Calculated properties

Compound & Symmetry & Functional & Color coordinate L* & CIELAB a* (+ red, − green) & b* coordinate in CIELAB colour space & Chroma in the CIE L*a*b* colour space \\
\hline
Ti$_2$MoNi & P4/mmm, No. 123 & DFT (r2SCAN) & 83 & -1 & 6 & 7 \\
LaIr2Al2 & P4/nmm & DFT (r2SCAN) & 78 & 1 & -4 & 4 \\